compound; symmetry; case; theory; remark; result
Ag₅Bi₂O₆; #162; -; MS1; -; D(E) averaged from about 0.4 eV below to about 0.4 eV above EF 0.266 states/eV per atom
CrW; #74; -; r²SCAN; -; ΔEf 0.20 eV per atom
grattarolaite (Fe₃O₇P); -; F incorporated on the O sublattice (3-fold site), with 14.3% fluorine; PBEsol; "not the ground state; doubtful"; computed gap between the highest occupied and lowest unoccupied levels 0.122 eV
HgMgTe₄Zn₂; #156; neutral Te-site vacancy (next to 3 Hg and 1 Zn), 32-atom cell, chemical potentials of the pure elements; PBEsol; -; energy of formation 1.79 eV
Mo₂NbTa₃; #123; -; HSE06; -; D(E) averaged from about 0.2 eV below to about 0.2 eV above EF 0.818 states/eV per atom
AlMg₂Pd₅; #55; -; PET-OMat-S (machine-learned potential); -; "GH 50.34 GPa; VRH-averaged elastic modulus E 133.0 GPa; Poisson's ratio (Voigt–Reuss–Hill average) 0.321; longitudinal acoustic velocity (polycrystalline average) 4.823 km s⁻¹; speed of sound (shear waves, polycrystal) 2.474 km s⁻¹; θD^el 332.1 K"
Pt2SnBi; P-6m2; (11-20) surface, 10.6 Å film; optB86b-vdW; -; work function 4.60 eV
N₂VZr₂(110) surface; #12; 12.3-Å-thick slab; BEEF-vdW; doubtful: it includes the strain energy of another functional's geometry; surface energy σ 2.60 J/m2
Fr2RbSb; P63/mmc; (0001) surface, 18.0 Å film; mBEEF; -; computed minimum direct band gap 0.551 eV
CSi₃; #164; neutral C-on-Si antisite (next to 3 C), simulation box of 32 atoms; GFN1-xTB (tight binding); -; D(E) averaged from about 0.4 eV below to about 0.4 eV above EF 0.229 states/eV per atom
CdGeK₂Se₄; #121; -; optPBE-vdW; -; computed bandgap 1.86 eV
Cu₃Ga₈Pd₂; #65; -; PBEsol; -; bulk modulus B 101 GPa
LaScO3; R-3c; -; PBEsol; -; ΔEf -3.62 eV per atom
Cu3AsS4; I-42m; Ga substituting for Cu (site 1 of 2), 1 in 12; PET-MAD-S 1.6 (machine-learned potential); -; substitution energy E_sub -0.34 eV
Br₄KPdRb; #47; neutral K-site vacancy, simulation box of 28 atoms; DD-r2SCANH; -; "total spin moment per cell 1 μB; largest on-site spin moment 0.123 μB"
CdMgO₆Sn₂; #146; -; PBEsol+D3; -; directionally averaged hole effective mass (harmonic mean) 2.147 m_0